First-principles data

TiNi4P2(001) surface [P4_2/mnm, no. 136], d_slab = 8.8 Å / r2SCAN+rVV10 / surface formation energy 2.40 J m-2
Ti3Ru [Cmcm, no. 63] / SevenNet-0 (machine-learned potential) / Hill-averaged shear modulus GH 17.71 GPa / E_Hill 50.84 GPa / Poisson's ratio (Voigt–Reuss–Hill average) 0.435 / longitudinal sound velocity vl (polycrystalline) 4.924 km/s / transverse acoustic velocity vT in polycrystalline form 1.669 km/s / elastic-constant Debye temperature TD 224.4 K